{"compound": "SiF2 adsorbed on Si0.5Ge0.5(100)-(2×1), with one H on each dimer atom", "system": "coverage 0.82 per nm², intact", "method": "HSE06-D3//r²SCAN+rVV10", "remark": "not checked against measurements; one random arrangement of the alloy; at best metastable, as a reacted form is lower in r2SCAN+rVV10", "binding energy to the surface (negative if bound) [eV]": -0.48}
{"compound": "the gas-phase dissociative electron attachment e⁻ + BMe2(AsH3) → BMe(AsH3)⁻ + CH3", "method": "B2GP-PLYP-D3(BJ)//ωB97X-D3(BJ)", "remark": "not checked against measurements; spin-contaminated; the neutral has a lower form", "thermochemical reaction threshold ΔE(0 K) [eV]": 3.52}
{"compound": "the gas-phase protolysis SnCl4 + CH3OH → Sn(CH3O)Cl3 + HCl", "method": "transition-state theory with Eckart tunneling on ωB97M-V//ωB97X-D3(BJ)", "remark": "this method missed its lab check on rates", "common logarithm of the limiting high-pressure reaction probability per collision at 100 °C": -11.3, "common logarithm of the limiting high-pressure reaction probability per collision at 200 °C": -9.9, "common logarithm of the limiting high-pressure reaction probability per collision at 300 °C": -8.9, "common logarithm of the limiting high-pressure reaction probability per collision at 400 °C": -8.2}
{"compound": "freestanding (110)-oriented tetragonal HfO₂ (P42/nmc) thin film with a thickness of 2 cation layers", "system": "orientation given in the axes of a 3.6 × 3.6 × 5.2 Å cell, both faces clean, constrained to its original symmetry", "method": "r²SCAN+rVV10", "remark": "not checked against measurements; keeps its phase only while its symmetry is held", "average surface M–O_2c bond length [angstrom]": 2.01, "⟨q_Bader⟩ of surface O_2c [e]": -1.25}
{"compound": "bare a-InGaZnO₄ surface", "system": "surface Zn atom (bonded to 3 O, and to N of the adsorbate; 1.6 Å below the adsorbate-free surface's top heavy atom) beside intact adsorbed pyridine, adsorbate coverage of 0.86 per nm²", "method": "r²SCAN ΔSCF on r²SCAN+rVV10 geometries", "remark": "its lab check passed, but had no case like this; one small patch, and a learned potential made the glass; its calibration, in a metal, may not carry over", "Zn 2p3/2 binding energy (referenced to the vacuum level of the adsorbate-free surface, calibrated to one measured line) [eV]": 1027.33}
{"compound": "clean (0001)-oriented α-Al₂O₃ slab", "system": "reaction AlCl3* + NH3(g) → AlCl3(NH3)* at a top Al atom (originally bonded to 3 O), periodic surface cell, 1.37 nm² in area", "method": "r²SCAN+rVV10", "remark": "not checked against measurements; a state may be metastable", "reaction energy of ligand uptake [eV]": 1.04}
{"compound": "amorphous SiO2 with one OH group to six Si (modelled as Si36O75H6)", "system": "reaction Si-OH + H2O → Si-OH + H2O of one molecule with one Si-OH bond, at one 1.61 Å bond picked as typical, with the attacked Si bonded to 4 O, and the leaving O to 1 H and 1 Si at an angle of 127° to the bond", "method": "transition-state theory on r²SCAN+rVV10", "remark": "not checked against measurements; the glass is a bond-switching model; no tunnelling or back reaction", "base-10 logarithm of the ZPE-inclusive rate prefactor in s⁻¹ at 900 °C": 11.4}
{"compound": "(0001) face of 4H-SiC with one hydrogen atom bonded to every surface silicon atom", "system": "etch step (*C)3SiH + I(g) → (*C)3Si• + HI(g) (I• taking H), simulation box with 0.98 nm² in-plane area", "method": "HSE06-D3(BJ)//r²SCAN+rVV10", "remark": "not checked against measurements; on the hexagonally stacked one of this polytype's two terraces; without the halogen atom's spin-orbit coupling", "adsorption energy ΔE_ads of the unreacted species (more negative = more strongly bound) [eV]": -0.49, "reaction energy from separated reactants to separated products [eV]": 0.57}
{"compound": "single H substituting for one O in amorphous In–Zn oxide of composition In:Zn = 1:2", "system": "average over sites", "method": "HSE06 (relaxed in HSE06)", "remark": "a learned potential made the glass; not checked against measurements; in r2SCAN it would probably ionise first at some sites", "min. single-hop energy barrier for hydroxyl formation from H bound to metal, charge state +1 [eV]": 1.30, "ΔE‡ of the lowest-barrier H hop among metals, defect charge +1 [eV]": 1.63}
{"compound": "Mo", "space_group": "Im-3m", "system": "substitutional La impurity", "method": "r²SCAN + defect scattering theory", "Δρ0/c in the dilute limit [μΩ cm per at.%]": 5.60}
{"compound": "alpha-GaN", "system": "complex of a N vacancy and a Sn substitutional on Ga, net magnetization 1 μB (q = +1), 0 μB (q = 0)", "method": "DD-r²SCAN", "(0/+1) defect level above the top of the valence band [eV]": 2.87, "(0/+1) defect level below the bottom of the conduction band [eV]": 0.82}
{"compound": "hydrolysis of the Si–Cl bond of Si(OH)₃-Cl in water", "system": "3 additional explicit water molecules, pure water, associative mechanism", "method": "DLPNO-CCSD(T)/CBS//B3LYP-D4 plus ωB97M-V/SMD solvation", "remark": "this method missed its lab check", "maximum Gibbs energy rise from the reactants or any minimum to a later transition state at 25 °C [kJ/mol]": 43.9, "log10 k (Eyring, per bond, k in s⁻¹, 25 °C, pure water)": 5.1}
{"compound": "Ge-Ge bond breaking by HF in aqueous germanium etching (cluster model Ge(OH)₃-GeH₃)", "system": "associative attack at 1 molar etchant, with 3 more water molecules included explicitly", "method": "ωB97M-V/C-PCM//B3LYP-D4", "remark": "this method missed its lab check; in ωB97M-V/SMD it lies below a neighboring minimum, so is no barrier from that side", "activation free energy ΔG‡ from the isolated reactants to TS1 at 25 °C (H transfer with formation of the Ge-F bond) [kJ/mol]": 37.2, "G_rel of the second TS (Ge–Ge bond rupture, 25 °C, zero at the isolated reactants) [kJ/mol]": 155.3, "Gibbs free energy of TS3 (H transfer) relative to the separated reactants at 25 °C [kJ/mol]": 143.5}
{"compound": "diamond cubic Si", "space_group": "Fd-3m", "system": "complex of a substitutional N impurity and a substitutional C impurity, charge 0, spin 1/2, about C3v symmetry, nucleus: N with 3 Si at 1.83 Å, part of the defect, 3.56 Å from the atom with the most spin", "method": "HSE06", "remark": "sensitive to the k-mesh", "quadrupolar coupling constant CQ for nitrogen-14 [MHz]": -3.35, "quadrupole asymmetry parameter": 0.00, "net spin within the atom's Voronoi cell [electrons]": 0.008, "integrated s spin density inside the atomic PAW sphere [electrons]": 0.001, "spin-up minus spin-down p occupation in the atom's PAW sphere [electrons]": 0.001}
{"compound": "MoI₄/SiHCl₃/H₂ thermal ALD of MoSi₂ (dosed in that order) on Si-terminated t-MoSi₂(112) (t = tetragonal)", "system": "doses: 10 Pa for 2 s then 100 Pa for 10 s then 100 Pa for 10 s, with 5 s purges", "method": "a mean-field microkinetic model on RPBE//rev-vdW-DF2 (worse than guessing on published processes)", "remark": "this model missed its lab check; growth from the precursor alone may be false; unlimited, CVD-like growth from an endless supply of gas, off the film's composition", "net Mo loading per cycle at T = 400 °C [atoms/nm²]": 2.5, "net Si loading per cycle at T = 400 °C [atoms/nm²]": 0.00}
{"compound": "aqueous conversion of [Cu(C5H7O2)(H2O)] (distorted T-shaped, singlet, ligand bound by 2 carbonyl O) to [Cu(C5H7O2)(H2O)2] (tetrahedral, singlet, ligand bound by 2 carbonyl O)", "system": "balanced by liquid water; ligand, in any protonation state: acetylacetonate", "method": "PBE0-D3(BJ)/SMD//B3LYP-D4 with no outer waters", "remark": "not checked against measurements", "standard-state Gibbs free energy change (25 °C) [kJ/mol]": 13.9}
{"compound": "interstitial O in amorphous Ga2O3", "system": "charge 0, as a peroxide ion, with O bonded to Ga at 1.92 Å, Ga at 2.08 Å, and O bonded to Ga at 1.89 Å, Ga at 2.10 Å", "method": "r2SCAN", "remark": "a learned potential made the glass", "d_O–O [angstrom]": 1.447, "highest defect-mode frequency in the harmonic, fixed-host approximation [1/cm]": 948, "average net Bader charge on that O [e]": -0.70}
{"compound": "Ge(110) covered with hydrogen except at the reacting site", "system": "band of the bend of GeH bonded to two Ge (the higher in wavenumber of 2 such; one mode per cell) at the reacting site after the step GeH3* → GeH* + H2(g) (at two bonded surface atoms (Ge-GeH3 and Ge-H)), computational cell 1.4 nm² in area", "method": "rev-vdW-DF2", "remark": "not checked against measurements; the product may have lower forms", "surface-normal component of the infrared intensity per cell [km/mol]": 1.9}
{"compound": "Nb", "space_group": "Im-3m", "system": "unsupported (100) film with a thickness of 1.16 nm, made, 7 monolayers, 300 K, transport along [001]", "method": "RPBE on rescaled r²SCAN geometries", "remark": "not checked against measurements", "conductance per unit width in the ballistic limit [G₀/nm]": 17.3, "area-normalized ballistic conductance [×10¹⁵ S/m²]": 1.14, "ballistic conductance per unit area normalised by its bulk value": 0.604, "fraction of bulk conductivity at the same constant scattering time": 0.472}
{"compound": "La(Hf) substitutional point defect at the 180° domain wall with (100) wall plane in FE orthorhombic Pca2_1 Hf₀.₅Zr₀.₅O₂", "system": "tetragonal pattern preserved, polar layers aligned, layered cation ordering alternating along c, charge state -1, defect at (0, 0, 0) in the nonpolar parent cell, one defect per 51 Å² of wall area", "method": "PBEsol on r²SCAN+rVV10 geometries", "remark": "not checked against measurements; uncorrected for its images' field, which can attract the wall", "absolute energy difference between the two domains [eV]": 0.024}
{"compound": "Al₂O₃/In₀.₅Ga₀.₅As(001) stack (cation-terminated substrate)", "system": "O atom (bonded to 2 Al at 1.73 to 1.83 Å with an angle of 131°; 4.6 Å from the defect's centre; 2.7 Å into the amorphous Al2O3 from the interface) at an As vacancy (charge +3; 1.9 Å into the In0.5Ga0.5As from the interface) in a stack", "method": "PBEsol ΔSCF on HSE06 geometries", "remark": "atoms' shifts narrowly missed their lab check; one small model of the interface; the alloy is an ordered stand-in; includes a wider rearrangement of the stack; a bond of the stack has broken", "core-hole screening contribution to the O 1s shift with respect to the same atom in the absence of the defect [eV]": 0.01}
{"compound": "the reaction SiHI2* → SiI2* + H* on Ni/Si-terminated NiSi(111)", "method": "harmonic transition-state theory on optB88-vdW//rev-vdW-DF2", "remark": "the same calculation in rev-vdW-DF2 missed its lab check on barriers; the surface itself rearranges; a bond is so stretched that an adsorbate may be little more than its pieces; no saddle, as the path falls straight to the products", "log10(k_rev/s⁻¹) at 300 °C, per site at unit coverages": 4.7}
{"compound": "As2Se3", "space_group": "C2/m", "system": "Ge on Se's site, on the 4i site with 3 As neighbours at a mean 2.64 Å, with the pure elements as reservoirs", "method": "rev-vdW-DF2 with HSE06 band edges", "remark": "a lower state may be missing; not checked against measurements", "energy of defect formation with the Fermi level at the gap centre [eV]": 1.38, "lowest-formation-energy charge state at midgap [e]": -2}
{"compound": "Re₃N", "space_group": "P-6m2", "system": "orientation-averaged, single crystal, diffuse surface scattering (p = 0)", "method": "PBEsol + a Boltzmann size-effect model", "remark": "not checked against measurements; its bulk resistivity comes from a calculation that missed its lab check", "resistivity at 295 K for a film thickness of 5 nm [μΩ·cm]": 22.6, "resistivity at 295 K for a film thickness of 10 nm [μΩ·cm]": 18.0, "resistivity at 295 K for a film thickness of 20 nm [μΩ·cm]": 15.7, "resistivity at 295 K for a film thickness of 50 nm [μΩ·cm]": 14.4}
{"compound": "model native oxide of W: a-WO₃, 4.1 OH nm⁻²", "system": "reaction O-H* + Ru(EtCp)(NC4H4) → O-Ru(NC4H4)* + EtCpH (Ru(EtCp)(NC4H4) = (ethylcyclopentadienyl)(pyrrolyl)ruthenium), A = 1.46 nm², P = 10 Pa", "method": "transition-state theory on rev-vdW-DF2//r²SCAN+rVV10", "remark": "this method missed its lab check on sticking probabilities; a lower path may exist; one patch of a glass that a learned potential made; with estimated vibrations", "log10 of the rate constant from the adsorbed state in s⁻¹ at 250 °C": -1.4}
{"compound": "the gas-phase reaction AlH2(tBu) → AlH3 + Me2C=CH2", "method": "CCSD(T)//PBE0-D3(BJ)", "remark": "not checked against measurements", "ΔH_rxn at 298 K [kJ/mol]": 82.4}
{"compound": "V_O–2F complex near the interface of a-HfO₂ on a-In₂O₃", "system": "6.5 Å into the a-In₂O₃ from interface 1", "method": "HSE06", "remark": "one site in one model; not checked against measurements", "energy released on binding 2 free F atoms at constant charge +1 [eV]": 8.01, "energy released on binding 2 free F atoms at constant charge 0 [eV]": 9.47}
{"compound": "gas-phase reaction Rh(MeCp)(chd) + NH3 → Rh(NH2)(chd) + MeCpH", "system": "chd: 1,3-cyclohexadiene", "method": "ωB97M(2)//PBE0-D3(BJ)", "remark": "not checked against measurements; the saddle lies below the separated products; the barrier from the reactants' complex may be much higher", "apparent enthalpy barrier of the single step at 298 K, relative to infinitely separated reactants [kJ/mol]": 175.2}
{"compound": "gaseous WH2F⁻", "system": "quintet, anion of: fluorodihydridotungsten", "method": "PBE0-D3(BJ)//ωB97X-D3(BJ)", "E(triplet) − E(quintet) [eV]": 0.41}
{"compound": "perovskite SrHfO3 with 1 Sc for Hf and 1 F for O in 8 formula units", "system": "lowest arrangement found, stress-free, space group P1", "method": "HSE06 on r²SCAN+rVV10 geometries", "remark": "not checked against measurements", "calculated Eg [eV]": 5.81}
{"compound": "Y₅Ir₃", "space_group": "P6₃/mcm", "system": "crystal structure from r2SCAN", "method": "HSE06 + Boltzmann transport with a constant relaxation time", "remark": "the same calculation in r2SCAN missed its lab check on Hall coefficients for a constant mean free path; the structure isn't fully relaxed; the mean Hall coefficient's sign depends on the scattering that is assumed", "295 K ordinary Hall coeff. (low field, B along a, − for electrons, + for holes) [×10⁻¹⁰ m³/C]": 0.977, "low-field ordinary Hall coefficient RH at 295 K for B ∥ c [×10⁻¹⁰ m³/C]": -2.14, "ordinary Hall effect (OHE) coefficient averaged over orientations at 295 K (weak field, negative for electrons) [×10⁻¹⁰ m³/C]": -0.063}
{"compound": "zinc-blende InP", "space_group": "F-43m", "system": "Si migration by the interstitial mechanism, path: the lowest for long-range travel, charge +2", "method": "PBEsol", "remark": "a rival form or path lies close; the same calculation in r2SCAN missed its lab check", "ΔP_min, lowest principal value of the transition-state elastic dipole tensor less the orientational average of the ground-state one (P > 0 for expansion) [eV]": -4.4, "intermediate principal value of the saddle-point elastic dipole tensor relative to the orientation-averaged ground state (positive = expansive) [eV]": 2.2, "largest principal value of the saddle-point elastic dipole tensor relative to the orientationally averaged ground-state dipole tensor (positive for lattice expansion) [eV]": 10.2}